Computed values

Formula	Case	Method	Remark	Result
TiBr4/Si3H8 thermal ALD process for TiSi2 on Si-terminated C49 TiSi2(021) (a < c < b setting)	doses: 10 Pa for 2 s then 100 Pa for 10 s, with 5 s purges	a mean-field microkinetic model on optB88-vdW//rev-vdW-DF2 (worse than guessing on published processes)	this model missed its lab check; some by-products' volatility is assumed; no growth of TiSi2; that may be false, as this functional puts deposition too far uphill; not yet steady	net number of Si atoms deposited per unit area per cycle at 100 °C 0.0073 atoms/nm²; net number of Ti atoms deposited per unit area per cycle at 100 °C 0.00 atoms/nm²
missing oxygen atom in amorphous In-Zn oxide with an In-to-Zn atomic ratio of 5:1	electron chemical potential at the CBM, ½O2 as the reservoir	DFT-HSE06	a learned potential made the glass; not checked against measurements; some of its traps are shallow in r2SCAN, and may ionise in a larger cell	standard deviation of the formation energy over sites, charge state 0 0.54 eV